Calculated properties

crystal; symmetry; case; functional; remark; result; measured
LiReO4; No. 186; -; DFT (r2SCAN); -; formation energy per atom -1.98 eV/atom; LiReO4 (phase not stated): formation enthalpy -253.4 kcal/mol, or -1.831 eV/atom (298 K)
Li7O2; No. 11; -; DFT (r2SCAN); -; formation energy per atom -1.31 eV/atom; -
Cu2VO5; No. 2; -; DFT (r2SCAN); -; volume per atom 10.9 Å^3/atom; -
Pd2Ir2S5; No. 166; -; r²SCAN+rVV10; -; magnetization M 0.00 μ_B/atom; -
NbV2S; Cmcm; (130) surface; DFT (r2SCAN); -; specific surface energy 1.91 J m-2; -
CaMnHf2Se6; No. 5; -; DFT (r2SCAN); -; "mass density 5.86 g cm⁻³; formation energy ΔEcp relative to the most competing phases 30 meV per atom; crystal binding energy relative to isolated atoms 4.88 eV/atom"; -
Mo2Sb3P2; P1; -; r²SCAN+rVV10; -; magnetization M 0.00 μ_B/atom; -
Sn5Si; No. 6; -; DFT (r2SCAN); -; magnetization M 0.00 μ_B/atom; -
CaTi2C14S4; P-1; -; DFT (r2SCAN); -; formation energy per atom -0.57 eV/atom; -
BaAgCl4; No. 36; -; r²SCAN+rVV10; -; "mass density 4.12 g cm⁻³; formation energy ΔEcp relative to the most competing phases 34 meV per atom; crystal binding energy relative to isolated atoms 3.52 eV/atom; DOS at the Fermi level 0.29 per eV per atom"; -
CoScZrO5; No. 99; -; r²SCAN+U; -; "maximum local magnetic moment 2.79 μ_B; magnetisation μ0M 0.00 T; min(E_non-FM) − EFM -223 meV per magnetic atom"; -
Zr3As; I4/mmm; -; DFT (r2SCAN); -; "maximum local magnetic moment 0.29 μ_B; magnetisation μ0M 0.10 T; Fermi-level spin polarization magnitude 28 %; min(E_non-FM) − EFM 6.5 meV per magnetic atom"; -
La3MoO6; No. 5; -; DFT (r2SCAN); -; formation energy per atom -3.22 eV/atom; -
Si2Te3; No. 15; -; DFT (r2SCAN); -; volume per atom 35.5 Å^3/atom; -
Pt2Ga2Te5; C2/m; -; r²SCAN+rVV10; -; formation energy per atom -0.36 eV/atom; -
Co6Ni6H5; No. 164; -; DFT (r2SCAN); -; bulk modulus B0 214 GPa; -
Ti6Mn9Ga2Si; C2221; -; DFT (r2SCAN); the magnetic order is undecided; magnetization M 0.24 μ_B/atom; -
MnZr2O5; No. 63; -; r²SCAN+U; -; "maximum local magnetic moment 4.14 μ_B; magnetisation μ0M 0.00 T; min(E_non-FM) − EFM -7 meV per magnetic atom"; -
ThNi2Al3(10-10) surface; No. 191; no spin; DFT (r2SCAN); -; specific surface energy 1.57 J m-2; -
Bi2SiS5; I4/mmm; -; r²SCAN+rVV10; -; "mass density 5.16 g cm⁻³; formation energy ΔEcp relative to the most competing phases 277 meV per atom; crystal binding energy relative to isolated atoms 3.45 eV/atom; DOS at the Fermi level 0.29 per eV per atom"; -
LaNiInRuO6; No. 7; -; r²SCAN+U; -; formation energy per atom -2.04 eV/atom; -
Li3PO4; No. 121; -; G0W0 from r²SCAN, before the exciton; -; calculated Eg (G0W0, no excitonic correction) 9.83 eV; -
CaCo3Cu5; No. 44; -; DFT (r2SCAN); -; "maximum local magnetic moment 1.95 μ_B; magnetisation μ0M 0.50 T; Fermi-level spin polarization magnitude 44 %; min(E_non-FM) − EFM 13 meV per magnetic atom"; -
Sr2MnOS3; P1; -; DFT (r2SCAN); -; "maximum local magnetic moment 4.17 μ_B; min(E_non-FM) − EFM -144 meV per magnetic atom"; -